DFT results

Compound & Symmetry & Theory & Ratio of the second-largest to the largest principal plasma energy & α$_{sol}$ (flat surface) [%] & Visible light transmittance of a film 200 nm thick [%] & −ε′/ε″ (555 nm) & Optical reflectivity at a wavelength of 555 nm [%] & Polarization-dependent reflectance difference (555 nm) [points] \\
\hline
BiSn$_{2}$Ba & Cm & r²SCAN+rVV10 & 0.71 & 34 & 0.00 & 0.36 & 61 & 19 \\